Task: estimate the r2SCAN meta-GGA result for zirconium titanium nitride (ZrTi4N5) (Immm).
Answer: density of states N(E) averaged over approximately E_F ± 0.4 eV 0.415 states/eV per atom